| compound | symmetry | method | mean plasma frequency [eV] |
|---|---|---|---|
| ordered AuHg0.75Zn0.25 | P4/mmm, #123 | r2SCAN, from the Fermi surface | 7.65 |